Simulation summary

Compound  Space group  System  Method  Remark  Result  observed
SnGeSi4O12  C222, orthorhombic  -  DFT (PBEsol)  doubtful  hole effective mass m_h* harmonically averaged over directions 2.344 m_0  -
LuScSiGeO7  P1, triclinic  -  vdW-DF  doubtful  CBM effective mass 3.04 m_0  -
Hf5Zr3C2N6  Pm, monoclinic  -  DFT (r2SCAN)  -  volumetric mass density 11.06 g/cm^3; ⟨d_NN⟩ 2.261 angstrom; length of lattice vector a 5.606 angstrom; lattice constant b 3.235 angstrom; cell parameter along the c axis 10.72 angstrom; lattice angle β of the conventional cell 100.1 degrees  -
(110) gallium(III) arsenide surface  -  4.1 Å slab  DFT (LDA)  doubtful: it includes the strain energy of another functional's geometry  surface formation energy 0.6 J m-2  surface energy 0.86 J/m² (zinc-blende, (110) face)
ScAl3N4  Cm, monoclinic  Ca incorporated on the Sc sublattice (site 2 of 2), 1/4 substitution  DFT (PBE)  -  substitutional energy 3.9 eV  -
Sc2Te3  R-3m  neutral Te vacancy (3-fold site), 35-atom cell  PBE+D3(BJ)  doubtful  net magnetic moment of the simulation cell (spin only) 0.435 μ_B; largest local spin magnetic moment μ_spin 0.084 μ_B  -
LaIrSi3  I4mm  -  vdW-DF2  -  calculated energy band gap 0.0 eV  band gap 0 eV (a metal, no gap)
SnSi2  I4/mmm, tetragonal  -  DFT (PBEsol)  -  near-Fermi-level density of states (DOS, window half-width ≈ 0.2 eV) 0.476 states/eV per atom  -